DFT results

Compound & System & Theory & Remark & Segregation energy from a substitutional site in bulk NiSi (negative if bound) [eV] \\
\hline
As substituting for Si at the (101) twin boundary in MnP-type NiSi & substituting for Si 2.6 Å from the boundary plane, one solute atom per 1.01 nm² & r²SCAN & not checked against measurements & -0.09 \\